{"compound": "K3PtIn", "space_group": "P-6m2", "system": "compare: mixture", "method": "BEEF-vdW against the same mixture relaxed again", "energy in BEEF-vdW above the mixture of its competing phases [meV per atom]": -1}